Calculated properties

Pb2ScNbO6 [R-3, no. 148] was studied in HSE06 hybrid DFT, where its density equals 8.110 g/cm³, its mean distance to the nearest neighbour equals 2.116 Å, its lattice constant a equals 5.745 Å, its lattice constant c equals 13.93 Å and its mean distance from the Pb site to its 3 nearest neighbours equals 2.578 Å.